Calculated properties

Li2Cu2TeO6 (space group C2/m) by GGA-PBEsol => theoretical density 5.104 g/cc, average nearest-neighbour interatomic distance 1.963 Å, unit-cell parameter a 5.698 Å, unit-cell parameter b 8.601 Å, lattice parameter c 5.372 Å, interaxial angle β in the conventional cell 115.7 °
infinite-layer CaCuO2, -4.5% biaxial strain in the (100) plane by PET-MAD-S 1.6 (machine-learned potential) => energy relative to the unstrained structure 41.07 meV/atom, ⟨σ∥⟩ (tension positive) -14.05 GPa